1. gas-phase reaction HfCl3Br → HfCl3 + Br: a collision-limit estimate on CCSD(T)//PBE0-D3(BJ) (remark: not checked against measurements) log₁₀ of the upper-bound high-pressure-limit rate coefficient in s⁻¹ at 200 °C -31.5, log₁₀ of the upper-bound high-pressure-limit rate coefficient in s⁻¹ at 300 °C -23.2, log₁₀ of the upper-bound high-pressure-limit rate coefficient in s⁻¹ at 400 °C -17.3
2. freestanding (01-12)-oriented α-Al2O3 (corundum structure, R-3c) film 8 cation layers thick, indexed on a 4.8 × 4.8 × 13.0 Å cell, 2×2 cell, bare, doped with 1 Y for Al per 97 Å² cell, dopants in the outermost cation layer: r2SCAN on r2SCAN+rVV10 geometries (remark: not checked against measurements) solution energy (taking up bixbyite Y2O3 and giving off corundum) 0.058 eV per Y, Δ(E_vac,near − E_vac,far) on doping (faces near to and far from the dopants) -0.97 eV
3. cubic Ge in Fd-3m, no. 227, N_i at the 30° Shockley partial, Burgers vector 1/6⟨112⟩, line along ⟨110⟩, glide plane (111), core structure: glide set, with its core atoms paired along the line, one defect per 16.1 Å of line: HSE06 on r2SCAN geometries (remark: the same calculation in r2SCAN missed its lab check in Si; an electronic state is unsure) E_b to the dislocation (E_b > 0 attractive), E_F − E_VBM = 0.11 eV 1.29 eV, E_b to the dislocation (E_b > 0 attractive), E_F − E_VBM = 0.61 eV 1.65 eV
4. cubic TiN in Fm-3m, no. 225, Cl_i, most stable configuration, Cl on the site of a displaced N atom, 6 Ti and 6 N neighboring Cl, host N left off lattice positions, Cl from HCl with H2 evolution: r2SCAN (remark: not checked against measurements; the small cell strains the interstitial, raising its energy) energy of solution ΔE_sol (ZPE not included) 9.41 eV, E_sol (with ZPE) 9.43 eV
5. dissociative electron capture by gaseous TaOCl3 to give TaCl3 + O⁻: PBE0-D3(BJ)//ωB97X-D3(BJ) (remark: not checked against measurements; a ground state's spin is unsure) thermodynamic energy threshold E_thr at 0 K 6.63 eV
6. layered hexagonal (held flat) GaN with Mg on 8.33% of the cation sites and Ti on 8.33% of the cation sites, stress-free, one quasi-random Ga40Mg4Ti4N48 cell: r2SCAN+rVV10 effective coordination number of N 3.8, average length of bonds to N 1.966 Å
7. a free-standing (111) film of 5 cation layers cut from cubic P-43m HfO2, with 1 HF taken up on each face per 44 Å² cell: r2SCAN+rVV10 (remark: not checked against measurements; the film left that phase as it relaxed, and what it became depends on the search) average bond length of surface F bonded to 1 cation 1.95 Å, avg. Bader charge of surface F (1-fold cation-coordinated) -0.72 e, average bond length of 3-fold coordinated surface O 2.14 Å, mean Bader charge of 3-coordinate oxygen at the surface -1.32 e, average bond length of 4-fold coordinated surface O 2.20 Å, mean Bader charge of 4-coordinate oxygen at the surface -1.34 e
8. the gas-phase reaction cyclo[CH2CH2CH2CH2CHCH] → chd + H2, chd: 1,3-cyclohexadiene: optB88-vdW//PBE0-D3(BJ) (remark: the same calculation in ωB97M-V missed its lab check on main-group barriers) one-step enthalpy of activation, 298 K 218.7 kJ mol⁻¹
9. gaseous In(C2H5)F2: ωB97X-D3(BJ) permanent electric dipole moment (μ) 4.89 D
10. α-cristobalite SiO2(101) with 4.9 single silanols per nm², Ti atom (bonded to 4 Br, and to O of the surface) of intact adsorbed TiBr4, coverage 0.61 per nm²: r2SCAN ΔSCF on r2SCAN+rVV10 geometries (remark: not checked against measurements; less sure for a transition metal in a compound) Ti 2p3/2 XPS peak shift in binding energy, referenced to Ti with 4 bonded Br neighbours in TiBr4 vapour -0.61 eV, Ti 2p3/2 initial-state shift vs. Ti bound to 4 Br in TiBr4(g) 0.09 eV, Ti 2p3/2 final-state shift (screening part only) vs. Ti bonded to 4 Br in TiBr4(g) -0.70 eV
11. 180° wall with an (010) wall plane in the polar o-phase (Pca2_1) of Hf0.125Zr0.875O2, tetragonal pattern flipped at the wall, polar layers unshifted, local structure as in the Pbca phase, one random solid-solution snapshot, N = 168 sites: PBEsol on r2SCAN+rVV10 geometries (remark: not checked against measurements) areal energy density of the domain wall -12 mJ/m², mean barrier for the wall to move one step, held flat (with oxygen crossing the cation plane) 210 mJ/m²
12. amorphous In-Ga-O with In:Ga = 1:2, In atom (neighbours O at 2.10, 2.11, 2.21, 2.23, 2.36 and 2.46 Å; nearest metal Ga at 3.15 Å; 4.54 Å from the defect) at an O vacancy (charge +1; the missing O was bonded to 1 In and 2 Ga; nearest metals Ga at 1.7 Å, In at 2.1 Å, Ga at 2.5 Å, In at 3.1 Å and Ga at 3.6 Å): HSE06 on r2SCAN geometries (remark: not checked against measurements; a learned potential made the glass; this method's Ga and In couplings were 30 to 70% too small in two measured radicals; the isotropic part lacks core polarization; this form is never the stable one in HSE06) isotropic hyperfine parameter a for In-115 33.7 MHz, principal value of A(¹¹⁵In) with the smallest magnitude 32.8 MHz, second-strongest principal hyperfine coupling to the indium-115 nucleus 33.3 MHz, principal hyperfine parameter A_ii of ¹¹⁵In (largest in magnitude) 35.1 MHz